{"formula": "the reaction Zr(cyclo[CCHCHCHCH])CpCl2* → ZrCpCl2* + cyclo[CCHCHCHCH]* on Al-terminated D023-ZrAl3(110)", "xc": "r2SCAN+rVV10//rev-vdW-DF2", "remark": "the same calculation in rev-vdW-DF2 missed its lab check", "activation barrier from the adsorbed reactant [eV]": 0.42}
{"formula": "C–SiH2 bond scission in cyclo[C(CH3)(SiH2)CHCHCHCH]* giving (MeCp)* + SiH2* on Si-terminated HfSi(210) (lattice axes b < c < a)", "xc": "optB88-vdW//rev-vdW-DF2", "remark": "the same calculation in rev-vdW-DF2 missed its lab check", "activation barrier from the adsorbed reactant [eV]": 0.25}
{"formula": "reaction Ru(CH2CHCHCH2)(PhEt)* → Ru(PhEt)* + CH2CHCHCH2* on Ru(0001) precovered with 7.5 H per nm²", "case": "1.59 nm² cell, PhEt: ethylbenzene", "xc": "r2SCAN+rVV10//rev-vdW-DF2", "remark": "the same calculation in rev-vdW-DF2 missed its lab check on clean surfaces' barriers; a bond is so stretched that an adsorbate may be little more than its pieces; the barrier may be far too high, as the path may not begin at the reactant's lowest pose; DFT didn't follow the whole path", "activation barrier from the adsorbed reactant [eV]": 1.08}
{"formula": "H loss from Ta(CH3O)2(NH3)* to give Ta(CH3O)2(NH2)* and H* on the N-terminated (10-11) facet of epsilon-TaN", "xc": "optB88-vdW//rev-vdW-DF2", "remark": "the same calculation in rev-vdW-DF2 missed its lab check", "activation barrier from the adsorbed reactant [eV]": 0.68}
{"formula": "loss of one H atom from adsorbed H2O to the Mo(110) surface, leaving OH* and H*, at a (CH3)3CN precoverage of 2.9 per nm²", "case": "periodic surface cell of 1.75 square nanometres", "xc": "RPBE//rev-vdW-DF2", "activation barrier from the adsorbed reactant [eV]": 0.41, "reverse activation barrier from the separately adsorbed products [eV]": 1.74}
{"formula": "Al(C2H5)3* → Al(C2H5)2* + C2H5* on Al-terminated Al3Ta(110) with 17.2 preadsorbed Al atoms/nm²", "case": "periodic surface cell of 1.4 square nanometres", "xc": "optB88-vdW//rev-vdW-DF2", "remark": "the same calculation in rev-vdW-DF2 missed its lab check on clean surfaces' barriers; the surface itself rearranges", "activation barrier from the adsorbed reactant [eV]": 0.16, "energy of the transition state relative to the gas-phase reactant [eV]": -0.91}
{"formula": "surface step CpAlCl2(a) → CpAlCl(a) + Cl(a) on a RhAl(110) slab terminated by both Al and Rh", "xc": "rev-vdW-DF2", "remark": "this method missed its lab check; an adsorbate's ring lies on the surface, and has nearly left its metal", "activation barrier from the adsorbed reactant [eV]": 0.22}
{"formula": "decomposition of adsorbed CH2C(O)CHC(CH)O to adsorbed CH2C(O)CHCO and adsorbed CH on the Pt(111) surface", "xc": "r2SCAN+rVV10//rev-vdW-DF2", "remark": "the same calculation in rev-vdW-DF2 missed its lab check", "activation barrier from the adsorbed reactant [eV]": 0.81}
{"formula": "AlClI3(ads) → AlClI2(ads) + I(ads) on Al/Cu-terminated θ-CuAl2(101)", "xc": "rev-vdW-DF2", "remark": "this method missed its lab check", "activation barrier from the adsorbed reactant [eV]": 0.29}
{"formula": "H elimination from adsorbed Rh(hfac)(CO)2, Rh(hfac)(CO)2* → Rh(CF3C(O)CC(CF3)O)(CO)2* + H*, on Rh(111) at an O precoverage of 7.6 nm⁻²", "case": "1.57 nm² cell, hfac: hexafluoroacetylacetonate", "xc": "optB88-vdW//rev-vdW-DF2", "remark": "the same calculation in rev-vdW-DF2 missed its lab check on clean surfaces' barriers; the layer rearranges into a higher form than its reference, and a lower one may exist; the layer has a lower arrangement that the search missed; the barrier may be too high, as the path starts above the reactants' lowest state; the surface itself rearranges; the search may have missed a lower arrangement of the layer", "activation barrier from the adsorbed reactant [eV]": 2.58}
{"formula": "hydrogen transfer to the surface (SiH3N(CH3)2* → SiH2N(CH3)2* + H*) on Si-terminated C54-TiSi2(111) with an initial Br adatom density of 8.8 nm⁻²", "case": "periodic surface cell of 1.36 square nanometres", "xc": "rev-vdW-DF2", "remark": "this method missed its lab check on clean surfaces' barriers; the surface itself rearranges; an adsorbed state may be short-lived; it may split as it lands; the layer has a lower arrangement that the search missed; the search may have missed a lower arrangement of the layer; may include a further rebuilding of the surface; the layer is metastable", "activation barrier from the adsorbed reactant [eV]": 1.39}
{"formula": "the reaction CHC(C)O* → CCO* + CH* on Ir(100)", "xc": "rev-vdW-DF2", "remark": "this method missed its lab check", "activation barrier from the adsorbed reactant [eV]": 0.78}
{"formula": "reaction SiH3CH3* → CH3* + SiH3* on Ru/Si-terminated CsCl-type RuSi(110) precovered with 7.2 Cl per nm²", "case": "periodic surface cell of 0.97 square nanometres", "xc": "RPBE//rev-vdW-DF2", "remark": "the layer rearranges into a higher form than its reference, and a lower one may exist; the barrier may be too high, as the path starts above the reactants' lowest state; the surface itself rearranges; the reactant is unbound in this method, so this means little", "activation barrier from the adsorbed reactant [eV]": 1.74}
{"formula": "surface reaction SiClN(CH3)2(a) → N(CH3)2(a) + SiCl(a) on (Sc,Si)-terminated ScSi(010) in the c < a < b axis convention", "xc": "optB88-vdW//rev-vdW-DF2", "remark": "the same calculation in rev-vdW-DF2 missed its lab check; further bonds break past the saddle", "activation barrier from the adsorbed reactant [eV]": 0.60}
{"formula": "reaction SiBrI3* → SiI3* + Br* on Si-terminated ZrSi2(021) (axes c < a < b)", "xc": "rev-vdW-DF2", "remark": "this method missed its lab check; an adsorbed state has a lower form, perhaps behind a barrier; the surface itself rearranges; only an estimate, as no saddle converged", "activation barrier from the adsorbed reactant [eV]": 0.04}
{"formula": "reaction Ru(acac)2* → Ru(acac)* + acac* on Al/Ru-terminated RuAl(110)", "case": "acac: acetylacetonate", "xc": "r2SCAN+rVV10//rev-vdW-DF2", "remark": "the same calculation in rev-vdW-DF2 missed its lab check; a much lower path may exist; DFT didn't follow the whole path; the slab's lower magnetic state isn't used", "activation barrier from the adsorbed reactant [eV]": 1.82}